| crystal | symmetry | case | theory | result |
|---|---|---|---|---|
| O₄TaW | Cmmm | - | DFT-r2SCAN | density of states within about 0.2 eV of the Fermi level 0.402 states/eV per atom |
| Ag₅NiSn₂ | Pmm2 | [100] axis strained uniaxially by -2% | DFT (LDA) | density of states within about 0.2 eV of the Fermi level 0.314 states/eV per atom; uniaxial stress, positive in tension -2.525 GPa |
| S₂Te₂TiW | P6̄m2 | - | optB88-vdW | density of states within about 0.2 eV of the Fermi level 0.611 states/eV per atom |
| ordered Co₂Hf₀.₅Zr₀.₅Si₂ | C2/m | - | DFT-PBE | density of states within about 0.2 eV of the Fermi level 0.518 states/eV per atom |